Calculated properties

c-[CH(O)CHCHCHCH]* + O* → c-[CCHCH(O)CHCH]* + OH* on Ru(101̄1) by r2SCAN+rVV10//rev-vdW-DF2 (remark: the same calculation in rev-vdW-DF2 missed its lab check) -> ETS − EIS, with the reactants adsorbed separately as the initial state 1.62 eV
Ta(HCl)(NH)Cl2 adsorbed on N-terminated ε-TaN(10-11) by rev-vdW-DF2 (remark: some starts fell apart, so it may be short-lived) -> shortest Ta–N bond length between adsorbate and surface 2.12 angstrom, d_min(Ta_ads-Ta_surf) 2.79 angstrom, shortest Cl–Ta bond length between adsorbate and surface 2.54 angstrom, shortest N–Ta bond length between adsorbate and surface 2.16 angstrom, longest Ta–Cl bond in the adsorbed species 2.95 angstrom, Cl–H bond distance in the adsorbate 1.32 angstrom
2H-MoSe₂, Hᵢ defect by r2SCAN+rVV10 with HSE06 band edges (remark: not checked against measurements) -> ZPL energy for hole capture by the 0 charge state 1.06 eV, relaxation energy for hole capture in charge state 0 0.14 eV, average phonon energy ⟨ħω⟩ for hole trapping at a defect of charge 0 26 meV, lower bound on the electron–phonon coupling strength (Huang–Rhys S) for hole capture at defect charge 0 5.4, classical barrier height Eb for nonradiative h⁺ capture at q = 0 1.51 eV, emission FWHM at 300 K for hole capture in charge state 0 0.21 eV
amorphous gallium-zinc oxide (2:1 Ga:Zn), O atom (neighbours Ga at 1.81 Å (which has 4 O), Ga at 1.86 Å (3 O), Zn at 1.98 Å (5 O); 2.92 Å from the defect) at an O vacancy (charge +1; the missing O was bonded to 2 Ga and 2 Zn; nearest metals Ga at 1.8 Å, Zn at 2.1 Å, Ga at 2.4 Å, Zn at 2.5 Å and Ga at 3.4 Å) by LAK on r2SCAN geometries (remark: not checked against measurements; a learned potential made the glass; this form is never the stable one in HSE06) -> Fermi contact coupling A_iso of ¹⁷O -53.4 MHz, ¹⁷O hyperfine coupling Axx (smallest-magnitude principal value) -43.1 MHz, oxygen-17 principal hyperfine parameter A of intermediate magnitude -43.6 MHz, ¹⁷O hyperfine tensor eigenvalue of greatest magnitude -73.6 MHz
dehydrated a-SiO₂ (1.4 free OH nm⁻², strained and exposed Si), reaction O-H* + HfCl4 → O-HfCl3* + HCl at a full inhibitor layer of aniline (bound by aniline → C6H6N* + H*; 1.4 per nm²), less one molecule per cell,, lateral cell area 1.45 nm², under 10 Pa of gas by transition-state theory on HSE06-D3(BJ)//r2SCAN+rVV10 (remark: not checked against measurements; one patch of a glass that a learned potential made; the slab has a lower form; with estimated vibrations) -> log k (base 10, k in s⁻¹) for the surface reaction from the adsorbed state at 250 °C 1.3
gaseous CH3C≡CH, name: propyne by ωB97X-D3(BJ) -> minimum C-H bond length 1.065 angstrom, longest C–H bond length 1.092 angstrom, minimum C-C bond length 1.198 angstrom, bond length r_max(C–C) 1.462 angstrom
P42/nmc tetragonal ZrO₂, Sc on 18.8% of cation sites, compensating O vacancies on 4.69% of O sites, stress-free, Zr₂₆Sc₆O₆₁ SQS supercell, one configuration by HSE06 hybrid DFT (remark: not checked against measurements) -> shortest pseudocubic lattice parameter 5.071 angstrom, middle pseudocubic lattice parameter 5.074 angstrom, length of the longest pseudocubic cell edge 5.099 angstrom
clean GaAs(001)-β2(2×4), neutral In atom on Ga's site, 2.55 nm² cell by r2SCAN+rVV10 (remark: this method missed its lab check) -> segregation energy from the sixth atomic layer to the second atomic layer (a fourfold site) (negative if favourable) -0.14 eV, segregation energy from the sixth atomic layer to the second atomic layer (a threefold site) (negative if favourable) -0.12 eV, fourth-layer segregation energy, referenced to the sixth layer, negative if favourable -0.16 eV
Si-I, Hᵢ defect, charge -1, atom: Si with 1 H at 1.68 Å and 4 Si at 2.34 to 2.53 Å, 1.7 Å from the defect by PBEsol ΔSCF on r2SCAN geometries (remark: such values missed their lab check; one k-point can split like atoms by about 0.3 eV; the frozen core may make Si's shifts 10 to 20% too large) -> Si 2p core-level binding energy shift from the defect-free crystal -0.41 eV
Cu₂O(100) with a bridging OH density of 5.6 nm⁻², as a model of the native oxide on Cu, reaction O-[C6H11]* + Hf(NMe2)4 → O-Hf(NMe2)3* + [C6H11]NMe2 (Hf(NMe2)4 = tetrakis(dimethylamido)hafnium) at a full inhibitor layer of 3-hexyne (bound by hexyne + H* → C6H11*; 2.8 per nm²), less one molecule per cell,, lateral cell area 1.43 nm², under 10 Pa of gas by transition-state theory on r2SCAN+rVV10 (remark: not checked against measurements; an unconfirmed saddle; other bonds change too; the separated products may be too high; with estimated vibrations) -> base-10 logarithm of the per-site net rate in s⁻¹ at 150 °C, assuming no competing reactions -14.3, base-10 logarithm of the per-site net rate in s⁻¹ at 250 °C, assuming no competing reactions -12.8, base-10 logarithm of the per-site net rate in s⁻¹ at 350 °C, assuming no competing reactions -11.8
non-crystalline In–Ga–Zn oxide with [In]:[Ga]:[Zn] = 1:3:2, O atom (bonded to 1 In, 1 Ga and 1 Zn; 3.84 Å from the defect) at an O vacancy (charge +2; the missing O was bonded to 1 In, 1 Ga and 1 Zn; nearest metals Zn at 1.7 Å, Ga at 2.0 Å, In at 2.3 Å, Ga at 2.6 Å and Ga at 2.8 Å) by r2SCAN meta-GGA (remark: such values missed their lab check; a learned potential made the glass) -> nuclear quadrupole coupling constant C_Q of ¹⁷O 5.99 MHz, EFG asymmetry parameter η 0.34
gaseous Pt(C10H5F7NO)2 (C10H5F7NO has SMILES [O-]C(=Cc1ccccn1)C(F)(F)C(F)(F)C(F)(F)F), from the crystal with space group P21/c, 2 formula units per primitive cell, hypothetical packing copied from the Pd analogue by rev-vdW-DF2 -> electric dipole moment 1.84 D, mean bond length ⟨d(Pt–O)⟩ 1.997 angstrom, mean bond length ⟨d(Pt–N)⟩ 2.041 angstrom
Al₂Pt (Fm3̄m, no. 225), cubic fluorite phase, [100] tensile loading, zero lateral and shear stresses by r2SCAN meta-GGA (remark: not checked against measurements; in r2SCAN an instability sets in before the peak) -> critical engineering strain εc at peak tensile stress 55 %
AbA/CaC/AbA/BcB-stacked 4-layer WS₂, stacking listed bottom to top, anions in uppercase by HSE06-D3(BJ) on r2SCAN+rVV10 geometries (remark: not checked against measurements) -> change in electrostatic potential from the bottom vacuum to the top vacuum -49.3 mV, out-of-plane 2D polarisation (positive upwards) -0.437 pC/m
non-crystalline In–Ga–Zn oxide with [In]:[Ga]:[Zn] = 5:1:6, In atom (bonded to 6 O; to 5 O without the defect; 2.93 Å from the defect) at an O vacancy (charge 0; the missing O was bonded to 3 In and 1 Zn; nearest metals In at 1.5 Å, Zn at 1.8 Å, In at 2.3 Å, In at 2.9 Å and Zn at 3.3 Å) by HSE06 on r2SCAN geometries (remark: such values missed their lab check, which had only other elements; a learned potential made the glass; the sign means little, as η is near 1) -> QCC C_Q for In-115 -322 MHz
pseudomorphic Cu on O-terminated TiN(111) (1 ML O at the next N positions) by r2SCAN+rVV10 (remark: this method missed its lab check on wetting; an idealized termination) -> energy per atom to add ML 1, referenced to strain-free bulk metal (negative if wetting) 1.48 eV, layer 2 addition energy per atom, relative to the equilibrium bulk metal 0.01 eV, layer 3 addition energy per atom, relative to the equilibrium bulk metal 0.39 eV, areal energy cost of depositing the first monolayer from the bulk metal (negative if favorable) 3.06 J m-2, mean adatom binding energy in the first ML, gas-phase atom reference (positive = bound) 2.66 eV
Ge atom inserted into amorphous InGaZnO₄, EF = Eg/2 above the VBM by r2SCAN meta-GGA (remark: not checked against measurements; a learned potential made the glass; the cell was lower at charge +3, which isn't counted) -> lowest-energy charge state 4 e
H-covered (0001̄) face of 4H-SiC, neutral Al atom on Si's site, 0.98 nm² surface cell by HSE06-D3(BJ)//r2SCAN+rVV10 (remark: r2SCAN+rVV10 missed its lab check) -> segregation energy from the 6th to the 2nd atomic layer, negative if favorable 0.18 eV, fourth-layer segregation energy, referenced to the sixth layer, negative if favourable -0.03 eV
the reaction Al(CH3CH(CH2)CH3)3I* → Al(CH3CH(CH2)CH3)3* + I* on Al-terminated Al3Ta(110) by r2SCAN+rVV10//rev-vdW-DF2 (remark: the same calculation in rev-vdW-DF2 missed its lab check; only an estimate, as no saddle converged) -> Ea from the adsorbed reactant 0.43 eV
PO(a) → O(a) + P(a) dissociation step on the Mo(321) facet by optB88-vdW//rev-vdW-DF2 (remark: not checked against measurements) -> ΔE_rxn (species adsorbed separately) -1.47 eV
Mn5Si3-type Ti₅Si₃ by GGA-PBEsol (remark: not checked against measurements) -> (ħω_p,a)² 4.90 eV², cc component of the squared intraband plasma frequency, (ħω_p,cc)² 9.23 eV²
amorphous indium-zinc oxide (2:1 In:Zn), O atom (bonded to 3 In at 2.13 to 2.16 Å), pristine, quenched model 2 by r2SCAN with semicore states (remark: such values missed their lab check; a learned potential made the glass) -> nuclear quadrupole coupling constant C_Q of ¹⁷O 5.02 MHz
Si adatom overlayer on W(110), surface cell area 1.14 nm² by rev-vdW-DF2 -> surface work function at 0.9 adsorbates/nm² 5.03 eV, adsorbate Bader charge, averaged over the adlayer, at 0.9 adsorbates/nm² -0.27 e, surface work function at 2.6 adsorbates/nm² 5.06 eV, adsorbate Bader charge, averaged over the adlayer, at 2.6 adsorbates/nm² -0.27 e, surface work function at 5.3 adsorbates/nm² 5.11 eV, adsorbate Bader charge, averaged over the adlayer, at 5.3 adsorbates/nm² -0.22 e
substitutional Ag atom in the top layer of Rh(110) by rev-vdW-DF2 (remark: this method missed its lab check on pure metals) -> energy to replace one rhodium atom with silver using the elemental solids as reservoirs -0.30 eV, energy of the impurity at this site relative to the same kind of site 5.2 Å deep (negative means more stable here) -1.39 eV